Simulation summary

Ca6Mg2O in Fm-3m, cubic
functional: DFT-PBEsol
formation energy per atom: -0.7 eV per atom

Ba2MnCrP4O14 in P1, triclinic
functional: DFT-r2SCAN
formation energy per atom: -2.7 eV per atom

Mg2Cd2ZnS5 in Imm2, orthorhombic
functional: DFT-r2SCAN
formation energy per atom: -1.2 eV per atom

CoPdGe2Si2 in R3m, rhombohedral
functional: MACE-MPA-0 (machine-learned potential)
formation energy per atom: -0.2 eV per atom

K4In4As3P in P1, triclinic
functional: DFT-HSE06
formation energy per atom: -0.5 eV per atom

HfSnZnN in Cmcm, orthorhombic
functional: DFT-r2SCAN
formation energy per atom: -0.3 eV per atom

Fe4GaAl3 in Pmmm, orthorhombic
functional: DFT (LDA)
remark: doubtful: it includes the strain energy of another functional's geometry
formation energy per atom: -0.4 eV per atom

Cs2BiF6 in Fm-3m, cubic
functional: DFT-HSE06
remark: doubtful: it includes the strain energy of another functional's geometry
formation energy per atom: -2.4 eV per atom

Cu2In2Se3S in C2, monoclinic
functional: PET-OMat-S (machine-learned potential)
formation energy per atom: -0.4 eV per atom

Hf2Ta5NbC8 in R3m, rhombohedral
functional: r²SCAN+SOC
remark: doubtful: it includes the strain energy of another functional's geometry
formation energy per atom: -0.9 eV per atom

La3IrIn3Sn2 in P-62m, hexagonal
functional: OFR2
remark: doubtful: it includes the strain energy of another functional's geometry
formation energy per atom: -0.8 eV per atom

AuSb2F12 in P-1, triclinic
functional: r²SCAN+D3(BJ)
formation energy per atom: -2.1 eV per atom

La3Pt4ZnCd3 in Cm, monoclinic
functional: DFT-PBEsol
formation energy per atom: -0.8 eV per atom

Sc4Ir2Rh in R-3m, rhombohedral
functional: DFT (LDA)
remark: doubtful: it includes the strain energy of another functional's geometry
formation energy per atom: -0.9 eV per atom

TiMnTe8 in P422, tetragonal
functional: PET-OMat-S (machine-learned potential)
formation energy per atom: -0.2 eV per atom

SrPd2InSn in P4/nmm, tetragonal
functional: SevenNet-l3i5 (machine-learned potential)
formation energy per atom: -0.7 eV per atom

Mg2ScSn3 in Cmmm
functional: DFT-r2SCAN
formation energy per atom: -0.3 eV per atom

Sc6Pb2S in P-3m1, trigonal
functional: MACE-MPA-0 (machine-learned potential)
formation energy per atom: -0.6 eV per atom

In2AlGaO6 in Cm, monoclinic
functional: RPA@r²SCAN
formation energy per atom: -2.2 eV per atom

Ga2ScAlO6 in R3, rhombohedral
functional: DFT-r2SCAN
formation energy per atom: -2.8 eV per atom

Ag2SnSe3 in Fdd2, orthorhombic
functional: DFT (LDA)
remark: doubtful: it includes the strain energy of another functional's geometry
formation energy per atom: -0.2 eV per atom

CdZn6O7 in C2
functional: DFT-r2SCAN
formation energy per atom: -1.6 eV per atom

Zr3TaSe8 in C2/m, monoclinic
functional: TM
remark: doubtful: it includes the strain energy of another functional's geometry
formation energy per atom: -1.2 eV per atom

Hf4V4SiGe3 in Amm2, orthorhombic
functional: MACE-MPA-0 (machine-learned potential)
formation energy per atom: -0.6 eV per atom